crystal; system; method; remark; VBM depth below vacuum [eV]
ZrSnS4; 2D sheet, -0.5% biaxial strain in its plane; LDA; -; 6.60
CdSe; 2D sheet; PBEsol; -; 5.04
Pb2SSe; 2D sheet, +4% uniaxial strain along a shortest lattice vector, other dimensions held; HSEsol; doubtful; 4.89
WS2; sheet; HSE06; -; 6.10
GeSe; 2D sheet, +4.8% uniaxial strain along a shortest lattice vector; LDA; doubtful: the k-points may have missed a band edge, or a crossing of bands; 4.74
SnCdSe2; sheet; SCAN; doubtful; 5.65
PbO; 2D sheet; HSE06; -; 5.36
BO2N; 2D sheet; rev-vdW-DF2; doubtful; 7.82